When γ-Si3N4 (Fd-3m) is calculated with SevenNet-0 (machine-learned potential), the energy relative to the P63/m structure is 176.5 meV/atom.

When beta-Sn3N4 (P63/m) (started as P63) is calculated with GGA-PBE, the energy relative to the P63/m structure is 0.00 meV/atom.